First-principles data

- Al6P3As2Sb (C2), +2.4% shear strain between [010] and [001]: MACE-MPA-0 (machine-learned potential) strain-induced change in total energy 2.128 meV atom⁻¹, shear stress 1.246 GPa
- monoclinic MoO2Br2 (Cc), sheared by +4.5% between the [001] and [010] axes: rev-vdW-DF2 reciprocal of the direction-averaged inverse hole effective mass 1.407 m_e, strain-induced change in total energy 3.303 meV atom⁻¹, shear stress 1.038 GPa
- KSrZrNbO6 (P4/nmm), +0.75% biaxial strain in the (001) plane: r2SCAN a-axis lattice constant 5.816 angstrom, lattice parameter c 8.138 angstrom, density ρ 4.908 g/cm³, average nearest-neighbor distance 2.181 angstrom, min. K–1NN distance 2.886 angstrom, maximum first-shell K–neighbour separation r_max 2.910 angstrom
- trigonal ordered Al0.5Ga0.5N (P3m1), -2% equibiaxial strain in (11-20): r²SCAN+rVV10 calculated electronic band gap 3.53 eV
- CuAlC2O6 (R-3): BLYP volume per atom 9.9 Å^3/atom
- hexagonal ordered InSe0.5S0.5 (P-6m2): r2SCAN (remark: doubtful) relative permittivity ε_r (electronic contribution, averaged over directions) 6.915, mean long-wavelength refractive index 2.630
- Ti3ReS8 (Pmm2): PBE+D3(BJ) volume per atom 17.9 Å^3/atom
- tetragonal TaGeSi (I4mm): RPBE calculated electronic band gap 0.00 eV [observed: TaGeSi (phase not stated): band gap 0 eV (metallic, no gap)]